Compound  Case  Functional  Remark  ¹⁷O C_Q [MHz]  Asymmetry parameter η of the electric field gradient tensor
amorphous In-Ga-Zn-O (In:Ga:Zn = 5:1:6)  O atom (bonded to 2 In and 1 Ga at 1.83 to 2.10 Å), quenched structure 5, no defects  DFT (r2SCAN)  such values missed their lab check; a learned potential made the glass  4.54  0.39
amorphous In-Ga-Zn-O (In:Ga:Zn = 3:2:1)  O atom (bonded to 2 In, 1 Ga and 1 Zn; 3.93 Å from the defect) at interstitial H (charge -1; as a hydroxyl; nearest metals Ga at 2.4 Å, Ga at 2.5 Å, In at 2.6 Å, In at 2.9 Å and Ga at 3.3 Å)  DFT (r2SCAN)  such values missed their lab check; a learned potential made the glass; metals trap two of the electrons, and in HSE06 such forms are almost never as stable as charge +1  3.07  0.52